Calculated properties

## hexagonal PtAu (P6₃/mmc)
MACE-MPA-0 (machine-learned potential) results
energy relative to the CuPt-type phase: 9.13 meV per atom